According to r2SCAN, Os6WCr [P-3m1] has a density of electronic states g(E) within roughly 0.4 eV on either side of the Fermi level of 0.774 states/eV per atom.
According to HSE06, a hR24-WB3(10-10) slab (4.5 Å film) has a workfunction of 5.40 eV.
At the r2SCAN+SOC level, Ag4Sc [I4/m] (remark: doubtful: it includes the strain energy of another functional's geometry) shows a formation energy from the elements of -0.20 eV per atom.
According to r2SCAN, Cd4ZnS2Te3 [Cm] has a computed energy gap of 0.52 eV.
At the optB88-vdW level, a neutral missing Te atom (v_Te) (site 2 of 2) in ZnCdSeTe [I2_12_12_1] (32-atom cell, from the pure elements) (remark: doubtful: it includes the strain energy of another functional's geometry) shows a defect formation energy of 2.41 eV.
According to HSE06, an AgLaSrSe3(100) slab [P2_1/m] (22.9 Å film) has a nearest-neighbor distance averaged over all atoms of 2.832 Å, a z_max − z_min of the slab's atomic positions of 22.40 Å and a shortest interatomic distance of 2.634 Å.
According to r2SCAN, CoTiSi [P4/nmm] has a length of lattice vector a of 3.602 Å and a lattice parameter c of 6.071 Å.
At the optPBE-vdW level, GaTaHfC [P-3m1] shows a density of electronic states g(E) within roughly 0.4 eV on either side of the Fermi level of 0.322 states/eV per atom.